compound; space group; method; incompressibility [GPa]
tetragonal Y₄CGa₂; I4/mmm, #139; PBEsol; 71